Calculated properties

formula & space group & system & theory & remark & result \\
\hline
monoclinic NaMn$_6$P$_7$O$_{24}$ & P2$_1$/m & - & r²SCAN+U & - & G 40 GPa; Young modulus 104 GPa \\
triclinic Ni$_3$LiNa$_2$O$_6$ & P$\bar{1}$ & - & r²SCAN+U & - & computed minimum direct energy gap 0.77 eV \\
hexagonal SnPt$_2$Y & P6$_3$/mmc & (10$\bar{1}$1)-oriented surface & r2SCAN & - & work function 3.4 eV \\
tetragonal cesium tetraperoxotantalate & I$\bar{4}$2m & - & HSE06 & - & ΔH$_f$ -1.4 eV atom⁻¹ \\
monoclinic SnTe$_5$ & P2/m & (1 0 0)-oriented surface & r²SCAN+rVV10 & - & surface energy γ 0.3 J m⁻² \\
trigonal iridium ditelluride & P$\bar{3}$m1 & - & r²SCAN+rVV10 & - & G 28 GPa; Young modulus 72 GPa \\
monoclinic InZnAgSe$_3$ & Cm & - & HSE06 & - & ΔH$_f$ -0.6 eV atom⁻¹ \\
IrWSb4C6O6F26 & P1 & - & r²SCAN+rVV10 & the magnetic order is undecided & magnetic moment 0.0 μB per atom \\